Simulation summary

| compound | symmetry | method | Cr-projected spin moment magnitude from a calculation with spin-orbit coupling [μB] |
|---|---|---|---|
| monoclinic CrPt₈Ga₂ | C2/m | r2SCAN meta-GGA | 3.13 |